Ca2Pt3InAl4 (P-4m2), neutral Pt vacancy (5-fold site), 30-atom cell by r²SCAN → average outward relaxation of the first-neighbor shell around the defect 0.001 Å, max. displacement of host atoms 0.066 Å
SrRh<sub>6</sub>SiAs<sub>3</sub> (#187), neutral rhodium vacancy (V<sub>Rh</sub>) (12-fold site), 33-atom host supercell by r²SCAN → average outward relaxation of the first-neighbor shell around the defect -0.023 Å, max. displacement of host atoms 0.078 Å
V<sub>4</sub>CrFe<sub>3</sub> (#123), neutral vanadium vacancy (Vac<sub>V</sub>) (8-fold site), 32-atom host supercell by GGA-PBEsol → average outward relaxation of the first-neighbor shell around the defect -0.021 Å, max. displacement of host atoms 0.082 Å
TiMo<sub>6</sub>Al (#12), neutral molybdenum vacancy (V<sub>Mo</sub>) (next to 3 Al, 10 Mo and 1 Ti), 24-atom host supercell by r²SCAN → average outward relaxation of the first-neighbor shell around the defect -0.013 Å, max. displacement of host atoms 0.047 Å
NbTi<sub>3</sub>O<sub>8</sub> (#25), neutral titanium vacancy (V<sub>Ti</sub>) (site 3 of 3), 24-atom host supercell by r²SCAN → average outward relaxation of the first-neighbor shell around the defect 0.181 Å, max. displacement of host atoms 0.372 Å
Ti<sub>2</sub>CoNiSi<sub>2</sub> (#26), neutral cobalt antisite on the nickel site (Co<sub>Ni</sub>), 24-atom host supercell by r²SCAN → average outward relaxation of the first-neighbor shell around the defect -0.011 Å, max. displacement of host atoms 0.040 Å
Ca<sub>2</sub>NiAuN (#123), neutral nitrogen vacancy (V<sub>N</sub>), 30-atom host supercell by r²SCAN → average outward relaxation of the first-neighbor shell around the defect -0.044 Å, max. displacement of host atoms 0.044 Å
Zr<sub>6</sub>InAl (#200), neutral aluminum antisite on the indium site (Al<sub>In</sub>), 32-atom host supercell by r²SCAN → average outward relaxation of the first-neighbor shell around the defect -0.038 Å, max. displacement of host atoms 0.039 Å
Zn<sub>2</sub>SeTe (#8), neutral selenium vacancy (V<sub>Se</sub>) (site 1 of 3), 36-atom host supercell by GGA-PBEsol → average outward relaxation of the first-neighbor shell around the defect -0.223 Å, max. displacement of host atoms 1.128 Å
Y6ScGaN8 (R-3m), neutral Y vacancy (site 2 of 3), 48-atom cell by r²SCAN → average outward relaxation of the first-neighbor shell around the defect 0.182 Å, max. displacement of host atoms 0.185 Å
BeCdHg6Se8 (P-42m), neutral Se vacancy (next to 1 Be), 32-atom cell by GGA-PBEsol (remark: doubtful: the result may have an error that comes from the set-up or the analysis) → average outward relaxation of the first-neighbor shell around the defect 0.696 Å
Na<sub>2</sub>YTlBr<sub>6</sub> (#146), neutral yttrium antisite on the sodium site (Y<sub>Na</sub>) (site 2 of 2), 40-atom host supercell by r²SCAN → average outward relaxation of the first-neighbor shell around the defect -0.094 Å, max. displacement of host atoms 0.256 Å
Sn<sub>2</sub>Ge<sub>4</sub>SeTe<sub>5</sub> (#6), neutral tellurium antisite on the germanium site (Te<sub>Ge</sub>) (next to 1 Se and 5 Te), 48-atom host supercell by r²SCAN → average outward relaxation of the first-neighbor shell around the defect 0.154 Å, max. displacement of host atoms 0.417 Å
SrW<sub>4</sub>O<sub>12</sub> (#229), neutral oxygen vacancy (V<sub>O</sub>), 34-atom host supercell by r²SCAN → average outward relaxation of the first-neighbor shell around the defect 0.077 Å, max. displacement of host atoms 0.174 Å
Ti<sub>5</sub>Al<sub>11</sub> (#99), neutral aluminum vacancy (V<sub>Al</sub>) (site 5 of 7), 32-atom host supercell by r²SCAN → average outward relaxation of the first-neighbor shell around the defect -0.005 Å, max. displacement of host atoms 0.090 Å
Zr<sub>3</sub>Pd<sub>4</sub>Sb<sub>4</sub> (#121), neutral zirconium vacancy (V<sub>Zr</sub>) (site 2 of 2), 33-atom host supercell by r²SCAN → average outward relaxation of the first-neighbor shell around the defect -0.008 Å, max. displacement of host atoms 0.071 Å
Ga<sub>2</sub>Al<sub>5</sub>As<sub>7</sub> (#160), neutral aluminum antisite on the gallium site (Al<sub>Ga</sub>) (site 1 of 2), 42-atom host supercell by r²SCAN → average outward relaxation of the first-neighbor shell around the defect -0.001 Å, max. displacement of host atoms 0.003 Å
Y<sub>6</sub>GaSb<sub>2</sub> (#157), neutral gallium antisite on the antimony site (Ga<sub>Sb</sub>), 27-atom host supercell by r²SCAN → average outward relaxation of the first-neighbor shell around the defect -0.058 Å, max. displacement of host atoms 0.143 Å
CaMnIn<sub>5</sub> (#123), neutral indium vacancy (V<sub>In</sub>) (12-fold site), 28-atom host supercell by r²SCAN → average outward relaxation of the first-neighbor shell around the defect -0.014 Å, max. displacement of host atoms 0.044 Å
KB2TaO6 (Pmn21), neutral B vacancy, 40-atom cell by r²SCAN → average outward relaxation of the first-neighbor shell around the defect -0.142 Å, max. displacement of host atoms 1.062 Å
V<sub>4</sub>Mo<sub>3</sub>Fe (#123), neutral molybdenum vacancy (Vac<sub>Mo</sub>) (8-fold site), 32-atom host supercell by GGA-PBEsol → average outward relaxation of the first-neighbor shell around the defect -0.011 Å, max. displacement of host atoms 0.021 Å
Y2Ir3PtSi4 (P-4m2), neutral Y vacancy, 30-atom cell by r²SCAN → average outward relaxation of the first-neighbor shell around the defect -0.017 Å, max. displacement of host atoms 0.081 Å
HfV<sub>6</sub>P<sub>4</sub> (#187), neutral phosphorus vacancy (Vac<sub>P</sub>) (6-fold site), 33-atom host supercell by r²SCAN → average outward relaxation of the first-neighbor shell around the defect -0.006 Å, max. displacement of host atoms 0.161 Å
In<sub>2</sub>GaAl<sub>4</sub>P<sub>7</sub> (#44), neutral gallium antisite on the phosphorus site (Ga<sub>P</sub>) (next to 4 Al), 28-atom host supercell by r²SCAN → average outward relaxation of the first-neighbor shell around the defect 0.104 Å, max. displacement of host atoms 0.115 Å